First-principles data

Crystal, Space group, Functional, Lattice energy [kJ/mol]
C6H8O2N3Cl, P21/c, r2SCAN+D4, 107.3
PtC8S4F12, P21/c, r2SCAN+D4, 117.5
C6H8N10, P21/c, r2SCAN+D4, 226.3